{"compound": "oxygen vacancy in TiN(001)/m-HfO₂(010)/TiN(001) stack (+3.7 O/nm²)", "system": "7.0 Å from the electrode's outer plane at interface 2, in the monoclinic HfO2, at a site bonded to 4 Hf, 9.4×10¹³ per cm²", "method": "DFT (r2SCAN)", "remark": "one site in one model; the defect moves or rebonds away from this site; includes another atom's leaving its site; only metastable here", "defect-to-electrode electron transfer (Bader charge analysis)": 1.10, "d_min(Hf–Hf) across the vacancy [Å]": 3.44}